Simulation summary

According to r2SCAN, WCrSi4 (C2/m) has a DOS within ~0.2 eV of EF of 0.086 states/eV per atom.
According to PBEsol, the (100) surface of Zr2Ti2NbN5 (C2/m) (4.5 Å film) has a DOS within ~0.2 eV of EF of 0.652 states/eV per atom.